Task: estimate the PBEsol result for Zn4Be3S5Se2 in No. 160 (+6.75% shear, axes [1-100] and [0001]).
Answer: electron effective mass m* 0.23 m0

Task: estimate the HSE06 result for BaSrPbF6 in Imm2 (+2% uniaxial strain along [100]).
Answer: calculated minimum direct energy gap 6.775 eV, strain energy Es 1.387 meV per atom and axial stress under uniaxial loading (tensile positive) 1.371 GPa

Q: What does HSE12s give for Zn2CdMn in No. 139?
A: The calculated band gap is 0.00 eV.

Task: estimate the HSE06 result for MgSnPbTe3 in No. 44 (under biaxial strain of +1% in the (100) plane).
Answer: calculated minimum direct energy gap 1.232 eV, strain energy Es 1.580 meV per atom and ⟨σ∥⟩ (tension positive) 0.810 GPa

Task: estimate the r²SCAN-L result for yttrium disulfide in No. 14.
Answer: electron effective mass m* 0.41 m0

Q: What does MACE-MPA-0 (machine-learned potential) give for NiFe4Mn4 in No. 139?
A: The VRH shear modulus G is 60.20 GPa, the Hill-averaged Young's modulus is 147.8 GPa, the elastic tensor component C11 is 127.0 GPa, the elastic tensor component C12 is 80.96 GPa, the elastic tensor component C13 is 78.13 GPa and the elastic tensor component C33 is 97.56 GPa.

Task: estimate the PET-OMat-S (machine-learned potential) result for Zr6NO in No. 148.
Answer: volume 18.1 Å³ per atom

Task: estimate the GFN1-xTB (tight binding) result for Ga4AlAs5 in I-4.
Answer: Debye temperature ΘD from the average sound velocity 275.7 K